Calculated properties

formula & symmetry & functional & remark & energy of mixing ΔE_mix (reference states: PtTeSe₄ and PtTeS₄, both in space group C2/m) [meV atom⁻¹] \\
\hline
ordered PtTeSe₁.₅S₂.₅ & P1, #1 & B1WC & doubtful: it includes the strain energy of another functional's geometry & 0.178 \\
PtTeSe₃S & P1, #1 & LDA & doubtful: it includes the strain energy of another functional's geometry & 1.307 \\